Simulation summary

With r2SCAN meta-GGA, we obtain for BaCaTa2O7 (space group Immm, no. 71) an E_above_hull of 0.0 meV atom⁻¹, a cohesion energy of 6.95 eV atom⁻¹, a volumetric mass density of 7.00 g/cm3 and an E_form (SOC) of -3.322 eV atom⁻¹.